Crystal & Symmetry & System & Functional & Remark & ω$_{max}$(Γ) [cm^-1] \\
\hline
Hf2Zr2O & P-3m1 & - & DFT (PBEsol) & without LO-TO splitting & 435 \\
ZnAlBTe4 & I-4 & - & DFT (r2SCAN) & without LO-TO splitting & 513 \\
tetragonal LaY$_{2}$Mg$_{3}$ & #123 & lattice fixed to that of Mg$_{3}$Y$_{2}$Sc & hybrid DFT (HSE06) & without LO-TO splitting & 247 \\
hexagonal RbIBr$_{2}$ & #194 & lattice fixed to that of KIBr$_{2}$ & DFT (r2SCAN) & without LO-TO splitting & 215 \\